First-principles data

At the DFT (r2SCAN) level, Mg2Zr7N9 in P-3m1 shows a shear modulus of 145 GPa and a Young's modulus of 359 GPa.
At the DFT (r2SCAN) level, Ba2HgSi in Fm-3m shows a shear modulus of 21 GPa and a Young's modulus of 51 GPa.
According to DFT (r2SCAN), FeCoNiGa in F4̄3m has a shear modulus of 80 GPa and a Young's modulus of 210 GPa.
According to DFT (r2SCAN), ZnGeN2 in I-42d has a shear modulus of 103 GPa and a Young's modulus of 261 GPa.